First-principles data

When cubic Zr2AuSe4 (Fd-3m) is calculated with GFN1-xTB (tight binding), the bulk modulus B is 75 GPa. We ran SevenNet-l3i5 (machine-learned potential) on monoclinic InGa2Al2As5 (Cm) and found that its bulk modulus B is 59 GPa. When hexagonal Pt3Pd3SiGe2 (P-6) is calculated with PET-OMat-S (machine-learned potential), the bulk modulus B is 173 GPa. When Ni2GeSi (P21/m) is calculated with PET-OMat-S (machine-learned potential), the bulk modulus B is 146 GPa.